DD-PBE0 on HSE06 geometries predicts that the nitrogen–magnesium complex (N(O)–Mg(Si)) in α-quartz O2Si [P3_221, trigonal] (charge 0, spin 1/2, about C1 symmetry, nucleus: Si with 3 O at 1.59 to 1.62 Å and 1 N at 1.79 Å, 1.79 Å from the atom with the most spin) has an integrated spin magnetization in the atom's Voronoi volume of 0.010 electrons.
r²SCAN predicts that a Zn atom (bonded to 4 O; 3.52 Å from the defect) at interstitial H (charge +1; as a hydroxyl; nearest metals In at 2.3 Å, Zn at 2.5 Å, In at 2.6 Å, In at 2.6 Å and In at 2.9 Å) in amorphous In-Zn-O with In:Zn = 1:1 (remark: such values missed their lab check; a learned potential made the glass) has a ⁶⁷Zn quadrupolar coupling constant C_Q of 17.6 MHz and a η (EFG) of 0.73.